DFT results

Within r²SCAN, Sc2VC2 in C2/c is found to have a λ of 0.265 and an electron mean free path λ (300 K) of 6.081 nm.

Zr2W2C3 in Imm2, no. 44 was studied in r²SCAN, where its λ equals 0.966 and its electron mean free path λ (300 K) equals 2.158 nm.

Within PBEsol, Zr2CuB2 in Cmmm (on the lattice of Ti2CuB2) is found to have a λ of 0.314 and an electron mean free path λ (300 K) of 8.989 nm.

PtNiSi2 in Pmc21, no. 26 (constrained to the CoNiSi2 lattice) was studied in r²SCAN, where its λ equals 0.316 and its electron mean free path λ (300 K) equals 9.874 nm.

Within PBEsol, Mo6CuAl in Pm-3, no. 200 is found to have a λ of 0.610 and an electron mean free path λ (300 K) of 3.093 nm.

Within r²SCAN, TiVWSi6 in Fmm2, no. 42 is found to have a λ of 0.315 and an electron mean free path λ (300 K) of 8.814 nm.

Within r²SCAN, CsCl-type RhAl is found to have a λ of 0.115 and an electron mean free path λ (300 K) of 59.44 nm.

Within r²SCAN, MgZrNi2 in Fm-3m is found to have a λ of 0.424 and an electron mean free path λ (300 K) of 5.210 nm.

Within r²SCAN, Ta2NbRe in Fm-3m, no. 225 is found to have a λ of 0.408 and an electron mean free path λ (300 K) of 9.329 nm.

Zr2HfN in Immm, no. 71 was studied in r²SCAN, where its λ equals 0.350 and its electron mean free path λ (300 K) equals 6.219 nm.

Within r²SCAN, CuAl7 in Pmmm (on the lattice of AgAl7) is found to have a λ of 0.522 and an electron mean free path λ (300 K) of 13.50 nm.

TiGe in Cmcm was studied in r²SCAN, where its λ equals 0.324 and its electron mean free path λ (300 K) equals 6.157 nm.

Within PBEsol, WRu in Cmmm (on the lattice of TaRu) is found to have a λ of 0.386 and an electron mean free path λ (300 K) of 8.608 nm.

Within r²SCAN, V6SiAs in Pm-3, no. 200 is found to have a λ of 1.463 and an electron mean free path λ (300 K) of 1.651 nm.

Within PBEsol, fcc Ag (uniaxial strain ∥ [110]: -1%) is found to have a λ of 0.123 and an electron mean free path λ (300 K) of 53.21 nm. When unstrained Ag (Fm-3m) is measured, the electron–phonon coupling constant is 0.13 (recommended thermodynamic lambda).

La2Rh in Pnnm, no. 58 was studied in r²SCAN, where its λ equals 0.885 and its electron mean free path λ (300 K) equals 2.581 nm.

Within r²SCAN, RhGa in Pm-3m, no. 221 (constrained to the CoGa lattice) is found to have a λ of 0.173 and an electron mean free path λ (300 K) of 32.13 nm.

YAu4In in Cmmm, no. 65 was studied in r²SCAN, where its λ equals 0.474 and its electron mean free path λ (300 K) equals 7.230 nm.

Y2Ir2Cu in Immm, no. 71 (constrained to the Y2Ir2Ag lattice) was studied in r²SCAN, where its λ equals 0.499 and its electron mean free path λ (300 K) equals 5.855 nm.

NbTa2Mo3 in Amm2 (on the lattice of NbW2Mo3) was studied in r²SCAN, where its λ equals 0.316 and its electron mean free path λ (300 K) equals 13.09 nm.

Cu2Al5 in C2/m, no. 12 was studied in PBEsol, where its λ equals 0.407 and its electron mean free path λ (300 K) equals 13.24 nm.

Within r²SCAN, TaMoAs2 in Imm2 (+2% biaxial strain in the (100) plane) is found to have a λ of 0.316 and an electron mean free path λ (300 K) of 6.969 nm.

LaZn in Imma, no. 74 was studied in PBEsol, where its λ equals 0.887 and its electron mean free path λ (300 K) equals 3.026 nm.

Mo3Al in Cmcm, no. 63 was studied in r²SCAN, where its λ equals 0.681 and its electron mean free path λ (300 K) equals 2.429 nm.

Within r²SCAN, TaCu in Pmmn, no. 59 is found to have a λ of 0.387 and an electron mean free path λ (300 K) of 7.719 nm.

PdNi3Si4 in Amm2, no. 38 was studied in r²SCAN, where its λ equals 0.268 and its electron mean free path λ (300 K) equals 12.15 nm.

CaLaSi2 in Pmc21 was studied in r²SCAN, where its λ equals 0.604 and its electron mean free path λ (300 K) equals 2.563 nm.

Within PBEsol, ordered RuGa0.5Al0.5 in Fm-3m, no. 225 (constrained to the Co2GaAl lattice) is found to have a λ of 0.292 and an electron mean free path λ (300 K) of 11.08 nm.

Within r²SCAN, RuPdAlGa in Pmmm is found to have a λ of 0.201 and an electron mean free path λ (300 K) of 27.35 nm.

Si7C in Amm2 was studied in PBEsol (remark: doubtful), where its λ equals 0.121 and its electron mean free path λ (300 K) equals 16.56 nm.

IrPdGeSi in Pmn21, no. 31 was studied in r²SCAN, where its λ equals 0.347 and its electron mean free path λ (300 K) equals 7.580 nm.

Within PBEsol, RuRhGaGe in F-43m, no. 216 (constrained to the RuCoGaGe lattice) is found to have a λ of 0.133 and an electron mean free path λ (300 K) of 21.09 nm.